When a neutral vacant silicon site (VSi) in titanium silicon carbide [P6_3/mmc, #194] (reference state for the removed atom: pure Si) is calculated with PBEsol on rescaled r2SCAN geometries (remark: not checked against measurements), the ΔEf is 2.43 eV. We ran r2SCAN+rVV10 on rescaled r2SCAN geometries on a neutral vacant tantalum site (VTa) in Ta4N5 [I4/m, #87] (reference state for the removed atom: pure Ta) (remark: not checked against measurements) and found that its ΔEf is 2.14 eV.